{"compound": "second transition state in the aqueous cleavage of the Ga-N bond of [Ga(OH)3-NH2]⁻ (a cluster model of GaN in an alkali) by HF", "system": "3 further explicit waters, etchant at 1 mol/L, a path on which the metal first binds the new group; at this point: Ga-N breaks", "method": "ωB97M-V/SMD//B3LYP-D4", "Ga-N WBO (bond to leaving group)": 0.09, "IAO-derived charge of the gallium center [e]": 1.35, "IAO charge on the leaving N [e]": -0.84}
{"compound": "a vacancy of N at the 180° domain wall on (10-10) in wurtzite AlN", "system": "the zigzag inversion boundary IDB*, charge +3, one defect per 93 Å² of wall, wall moving held flat", "method": "PBEsol on r2SCAN+rVV10 geometries", "remark": "not checked against measurements", "intrinsic domain-wall motion barrier (no defect) for the same wall area [eV]": 2.868}
{"compound": "otherwise hydrogen-terminated Si(110) surface", "system": "band of the Si-H stretch of SiH bonded to three Si (2 modes per cell) at the reacting site before the step SiH2Cl2(g) → SiHCl2* + H* (at two bonded surface atoms (bare Si and bare Si)), 1.3 nm² supercell", "method": "r2SCAN+rVV10", "lowest harmonic frequency in the band [cm-1]": 2133, "maximum harmonic wavenumber among the band's modes [cm-1]": 2145}
{"compound": "a-In–Ga–Zn–O with cation ratio In:Ga:Zn = 5:1:3", "system": "O atom (bonded to 2 In and 2 Zn at 1.94 to 2.14 Å), defect-free, melt-quenched sample 3", "method": "r²SCAN", "remark": "such values missed their lab check; a learned potential made the glass", "¹⁷O C_Q [MHz]": 2.15, "η (EFG)": 0.42}